HSE06 with spin-orbit coupling gives MoS₂ (P6̄m2) an excess of the least direct gap over the band gap with spin-orbit coupling in HSE06 of 0.29 eV.